DFT results

formula & space group & case & functional & remark & result & experiment \\
\hline
LiNbO3-type LiTaO3(11-20) surface & - & film 10.3 angstroms in thickness & DFT-PBE & doubtful: it includes the strain energy of another functional's geometry & surface energy σ 1.17 J/m2 & - \\
IrO2 & P42/mnm & F substituting for O, 1 in 16 & DFT-PBEsol & - & energy of substitution 0.59 eV & - \\
ZB GaAs(1 1 0) surface & - & film 4.0 angstroms in thickness & WC & - & electron affinity χ 3.54 eV & electron affinity 4.07 eV (single crystal, (110) face, photoelectric threshold minus gap) \\
ferroelectric LiNbO3(11-20) surface & - & film 7.7 angstroms in thickness & DFT-PBEsol & - & VBM depth below vacuum 7.20 eV & - \\